At the an index that was given by hand level, 4H-SiC (P63mc) (gap: HSE06, wavelength: 532, pitch: 239, height: 266) (remark: with an index that was given by hand) shows a flat-lens zone efficiency at λ = 532 nm of 67 %, a film n at 532 nm of 2.68 and a 532 nm k value of the film of 0.00.
According to Meep, on r²SCAN with the gap of HSE06, SrLaTiN₃ (C2/c) has a flat-lens zone efficiency at λ = 532 nm of 77 %.
According to Meep, on r²SCAN with the gap of HSE06, WSb2O6 (P-1) has a flat-lens zone efficiency at λ = 532 nm of 55 %.
At the Meep, on r²SCAN with the gap of HSE06 level, Au₃TiTa₃O₁₁ (R3̄c) shows a flat-lens zone efficiency at λ = 532 nm of 28 %.
According to Meep, on r²SCAN with the gap of HSE06, thoreaulite (SnTa₂O₆) has a flat-lens zone efficiency at λ = 532 nm of 54 %.
According to Meep, on r²SCAN with the gap of HSE06, LaThGe₂MoN₇ (Cmm2) has a flat-lens zone efficiency at λ = 532 nm of 70 %.
According to Meep, on r²SCAN with the gap of HSE06, Hf3TiO2N4 (Ibca) has a flat-lens zone efficiency at λ = 532 nm of 80 %.